fluorite-type SiO2 (space group Fm-3m) was studied in DFT (LDA), where its energy difference ΔE with respect to the C2221 phase equals 1048 meV/atom.